r2SCAN run on kappa-phase Zr9Mo4Ni finished: Zr 4d projected DOS at the Fermi level (states/eV per Zr atom) = 0.78, Mo 4d projected DOS at the Fermi level (states/eV per Mo atom) = 0.79, Ni 3d projected DOS at the Fermi level (states/eV per Ni atom) = 0.31
r2SCAN run on CsNa4Au3F12 in Im-3 finished: Au 5d projected DOS at the Fermi level (states/eV per Au atom) = 2.60, F 2p projected DOS at the Fermi level (states/eV per F atom) = 0.58
r2SCAN run on TaNi5Pt6 in Cmmm finished: Ta 5d projected DOS at the Fermi level (states/eV per Ta atom) = 0.26, Ni 3d projected DOS at the Fermi level (states/eV per Ni atom) = 1.09, Pt 5d projected DOS at the Fermi level (states/eV per Pt atom) = 0.46
r2SCAN run on La2Ga3Ge in Pmm2 finished: La 5d projected DOS at the Fermi level (states/eV per La atom) = 0.73, La 4f projected DOS at the Fermi level (states/eV per La atom) = 0.067, Ga 4s projected DOS at the Fermi level (states/eV per Ga atom) = 0.011, Ga 4p projected DOS at the Fermi level (states/eV per Ga atom) = 0.15, Ge 4s projected DOS at the Fermi level (states/eV per Ge atom) = 0.008, Ge 4p projected DOS at the Fermi level (states/eV per Ge atom) = 0.10
r2SCAN run on Zr3Ag2Zn in P4/mmm finished: Zr 4d projected DOS at the Fermi level (states/eV per Zr atom) = 1.01, Ag 4d projected DOS at the Fermi level (states/eV per Ag atom) = 0.087, Zn 3d projected DOS at the Fermi level (states/eV per Zn atom) = 0.008
r2SCAN run on YMn2GaC in Cmcm finished: Y 4d projected DOS at the Fermi level (states/eV per Y atom) = 0.27, Mn 3d projected DOS at the Fermi level (states/eV per Mn atom) = 0.47, Ga 4s projected DOS at the Fermi level (states/eV per Ga atom) = 0.016, Ga 4p projected DOS at the Fermi level (states/eV per Ga atom) = 0.16, C 2p projected DOS at the Fermi level (states/eV per C atom) = 0.11
r2SCAN+U run on SrNi2Fe2O7 in I4/mmm finished: Sr 4d projected DOS at the Fermi level (states/eV per Sr atom) = 0.016, Ni 3d projected DOS at the Fermi level (states/eV per Ni atom) = 0.18, Fe 3d projected DOS at the Fermi level (states/eV per Fe atom) = 0.14, O 2p projected DOS at the Fermi level (states/eV per O atom) = 0.22
r2SCAN run on Hf6CuP2 in P-62m finished: Hf 5d projected DOS at the Fermi level (states/eV per Hf atom) = 0.81, Cu 3d projected DOS at the Fermi level (states/eV per Cu atom) = 0.26, P 3p projected DOS at the Fermi level (states/eV per P atom) = 0.10